LuGd2O4I (space group Imm2); BEEF-vdW; formation enthalpy -3.1 eV/atom
half-Heusler FeTiSb; GGA-PBE; formation enthalpy -0.4 eV/atom